Simulation summary

[r²SCAN] amorphous indium-gallium oxide (1:2 In:Ga), Ga atom (with a share of the trapped electrons; neighbours O at 1.87, 1.90 and 1.97 Å; nearest metal In at 2.75 Å; 1.62 Å from the defect) at an O vacancy (charge 0; the missing O was bonded to 2 In and 1 Ga; nearest metals Ga at 1.6 Å, In at 1.9 Å, In at 2.4 Å, Ga at 3.0 Å and Ga at 3.4 Å) (remark: such values missed their lab check; a learned potential made the glass): ⁷¹Ga quadrupole coupling constant (C_Q) = 22.7 MHz, EFG tensor asymmetry = 0.62
[rev-vdW-DF2//r2SCAN+rVV10] amorphous TiO2 with 4.1 OH per nm², (cyclopentadienyl)tris(dimethylamido)hafnium adsorbed, 1.46 nm² cell (remark: not checked against measurements; one patch of a glass that a learned potential made; the adsorbed molecule has a nearly broken bond): molecular E_ads, negative for exothermic adsorption = -1.44 eV
[ωB97M-V//r2SCAN+rVV10] defective α-AlF3(01-12) surface with one AlF3 added as an ad-unit, reaction Al* + 3 F* + Al(CH3)3(g) → AlF2(CH3)(g) + AlF(CH3)2(g) at the added Al atom (originally bonded to 5 F), 1.92 nm² cell (remark: r2SCAN+rVV10 missed its lab check on which materials etch): overall reaction energy, normalized per atom removed = 2.89 eV
[HSE06 on r2SCAN geometries] amorphous In-Ga oxide (In:Ga = 1:5), Ga atom (bonded to 4 O; 2.52 Å from the defect) at interstitial H (charge -1; as a hydroxyl; nearest metals Ga at 2.5 Å, In at 2.5 Å, Ga at 2.5 Å, Ga at 2.8 Å and In at 2.9 Å) (remark: such values missed their lab check; a learned potential made the glass; metals trap two of the electrons, and in HSE06 such forms are almost never as stable as charge +1): ⁷¹Ga quadrupole coupling constant (C_Q) = 4.1 MHz
[r2SCAN+rVV10] amorphous SiO_x (x = 1.5) in a supercell of composition Si44O66, reaction Si-O + HF → Si-F + H-O of one molecule with one Si-O bond, at one 1.64 Å bond picked as typical, with the attacked Si bonded to 4 O, and the leaving O to 2 Si at an angle of 124° to the bond, at the transition state (remark: the glass is a bond-switching model; the highest of 2 saddles): partial charge of the attacked silicon from Bader analysis = 3.26 e, leaving O Bader charge = -1.57 e, net atomic charge of the molecule's F from Bader analysis = -0.80 e, transferred-H Bader charge = 0.69 e
[r²SCAN] alpha-quartz SiO2 in P3_221, (Cu_i + C_O) complex, charge -1, atom: Cu with 2 O at 1.79 to 1.87 Å, part of the defect: Cu Bader charge q (ground state) = 0.65 e
[HSE06 on r2SCAN geometries] InGaZnO4 (amorphous, quench rate = 3 K/ps), In atom (bonded to 6 O at 2.10 to 2.31 Å), defect-free, quenched sample 8 (remark: such values missed their lab check, which had only other elements; a learned potential made the glass): C_Q (e²qQ/h) of ¹¹⁵In = -283 MHz
[PBE0-D3(BJ)/SMD//B3LYP-D4 with no outer waters and a literature proton hydration energy] ionization of [Cd(NH2OH)(H2O)5]²⁺ in water to H⁺ and the conjugate base [Cd(NH2OH)(OH)(H2O)4]⁺, ligand, in any protonation state: hydroxylamine (remark: the same calculation in ωB97M-V/SMD missed its lab check; the method's mean absolute error on like measurements is 4.1 log units): dissociation constant (pKa, 25 °C) = 8.3
[HSE06+rVV10 on r2SCAN+rVV10 geometries] one K atom on an ideal, vacancy-free InSe ML membrane (freestanding) (remark: the same calculation in r2SCAN+rVV10 missed its lab check; may not be converged): maximum binding energy over all sites, relative to the free atom (positive = bound) = 1.58 eV, energy of the transition state for crossing the sheet, with the free atom as zero = 1.02 eV
[CCSD(T)//ωB97X-D3(BJ)] electron-attachment-induced cleavage of vapor-phase CF2 into neutral CF and the atomic fluorine anion (remark: not checked against measurements): thermodynamic threshold (T = 0 K) = 1.94 eV
[r2SCAN+rVV10] Ru(0001) with 1.0 F/nm² on the terrace, etch step *RuF4 + *F → RuF5(g) (the Ru is an adatom, and takes F from the terrace), 1.01 nm² cell (remark: not checked against measurements; other bonds change too): activation barrier = 0.73 eV, E_a,rev (from the adsorbed products) = 0.75 eV
[ωB97M-V//ωB97X-D3(BJ)] gas-phase EI fragmentation pathway CoO(OH)2 + e⁻ → [CoO(OH)]⁺ + OH + 2e⁻ (remark: not checked against measurements; unsure, as CCSD(T) disagrees; a ground state's spin is unsure; spin-contaminated): thermodynamic threshold (T = 0 K) = 12.51 eV